When Y substituting for La in LaPtBN in P4/nmm (1 in 8) is calculated with DFT (r2SCAN), the mean density of states in a window of roughly ±0.4 eV centred on E_F is 0.277 states/eV per atom. When the point defect Ge_Al in AlNbO4 (aluminum niobate) in I41md (1 out of 6) is calculated with DFT (r2SCAN), the net spin magnetization integrated over the cell is 1 Bohr magnetons and the largest atomic spin magnetic moment is 0.364 Bohr magnetons. When Pb5RuSn3 in Amm2 is calculated with DFT-PBEsol, the bulk modulus K is 53 GPa. We ran optB88-vdW on the point defect Cd_Zn^0 (next to 4 S) in Cd5S6SeZn2 in R3m (42-atom cell, chemical potentials of the pure elements) (remark: doubtful: it includes the strain energy of another functional's geometry) and found that its E_f is 0.22 eV.